DFT results

According to GGA-PBE, laffittite (AgHgAsS3) has a total magnetic moment per atom of 0.00 μB/atom.

At the r²SCAN level, hexagonal zirconium trihydride (ZrH3) (P63/mmc) shows a total magnetic moment per atom of 0.00 μB/atom.

According to r²SCAN, Na2OsVO6 (P21/c) has a formation energy per atom of -1.93 eV/atom.

According to r2SCAN+U, TlCoF6 (Fm-3m) has a crystal density of 4.67 g cm⁻³ and an energy above the convex hull of competing phases of 59 meV atom⁻¹.

According to r2SCAN+rVV10, BaLaPS (Pnma) has a formation energy per atom of -1.94 eV/atom.

At the r2SCAN+U level, tetragonal Sr2CrRuO6 (P4/mcc) shows a formation energy per atom of -2.44 eV/atom.

According to r²SCAN, CsRbK4O3 (I4mm) has a crystal density of 3.45 g cm⁻³ and a cohesive energy of 2.60 eV/atom.

At the r²SCAN level, tetragonal Fe2Co6H (I4/mmm) shows a crystal density of 8.47 g cm⁻³, an energy above the convex hull of competing phases of 78 meV atom⁻¹, a cohesive energy of 4.47 eV/atom and a N(E_F) of 0.68 per eV per atom.

According to r²SCAN, trigonal HgNb2CTe2 (P-3m1) has a modulus of rigidity (G) of 21 GPa and a Young's modulus E of 54 GPa.

According to GGA-PBE, hexagonal LiSrP (P63/mmc) has a cell volume per atom of 22.3 A^3/atom.

According to GGA-PBE, β-triberyllium dinitride has a modulus of rigidity (G) of 174.5 GPa and a Young's modulus E of 411 GPa.

At the r²SCAN level, tetragonal Mn4As3 (I-4m2) shows a maximum local magnetic moment of 4.01 Bohr magnetons, a μ_0M_s of 0.03 T, a magnitude of the spin polarisation P at the Fermi energy of 16 % and a magnetic energy difference ΔE = E_other − E_FM (lowest-energy other order) of -235 meV per magnetic atom.

According to r2SCAN+rVV10, tetragonal Cs2PtI2Cl4 (I4/mmm) has a formation energy per atom of -1.35 eV/atom.

At the r²SCAN level, monoclinic RuO(SO4) (C2/c) shows a formation energy per atom of -1.22 eV/atom.

At the PBE+U level, triclinic NaMnAsPO7 (P1) (element: Na) shows a mean binding energy of sodium in the compound of 4.41 eV/atom, an average voltage for full Na extraction of 4.41 V and a Na-induced volumetric strain with respect to the empty framework of 15.1 %.

At the HSE level, monoclinic zinc aluminum sulfide (ZnAl2S4) (Pc) shows a computed E_g (direct) of 4.48 eV.